* ordered InSn0.5Si0.5O3 (space group #157): HSE06 ρ_calc 5.099 g cm⁻³, average nearest-neighbor distance ⟨dNN⟩ 1.877 Å, cell parameter a 5.343 Å, lattice parameter c 6.223 Å, average distance from Si to its 3 nearest neighbors 1.635 Å, average distance from Sn to its 3 nearest neighbors 2.002 Å